Calculated properties

Task: estimate the PBEsol+D3(BJ) result for SnGe3O8 (Immm) (remark: doubtful: it includes the strain energy of another functional's geometry).
Answer: energy of mixing from SnO2 and GeO2 in the P42/mnm structure 37.98 meV/atom